r²SCAN run on Ta4PtZn2 [P6/mmm], (0001) surface finished: γ_surf = 2.41 J/m2
r²SCAN run on (111)-oriented tetragonal Nb4FeGa surface [P4/mcc, tetragonal] finished: γ_surf = 2.32 J/m2
r2SCAN+rVV10 run on (101)-oriented monoclinic LiAgF4 surface [C2/c, monoclinic] finished: γ_surf = 0.53 J/m2
r²SCAN run on (021)-oriented monoclinic Zr2Ni6Rh surface [C2/m, monoclinic] finished: γ_surf = 2.33 J/m2
r²SCAN run on (10-10)-oriented trigonal Co3Al2Si surface [P-3m1, trigonal] finished: γ_surf = 2.38 J/m2
r²SCAN run on monoclinic SbO(PO4) [C2/c, monoclinic], (11-2) slab finished: γ_surf = 1.14 J/m2
r²SCAN run on CaSn [Cmcm], (101) surface finished: γ_surf = 0.60 J/m2
r²SCAN run on (01-13)-oriented trigonal Sc5Ta3B4C6 surface [P3m1, trigonal] finished: γ_surf = 2.56 J/m2